| crystal | space group | case | theory | result |
|---|---|---|---|---|
| Zr$_2$NCl | P$\bar{6}$m2, #187 | - | RPBE | N(E) within ~0.2 eV of E$_F$ 0.369 states/eV per atom; ⟨v$_F$⟩ 3.946 10⁵ m/s |
| KCr$_3$O$_8$ | C2/m, #12 | +2% uniaxial strain along [001] | DFT (PBE) | conduction-band effective mass 1.13 m_e |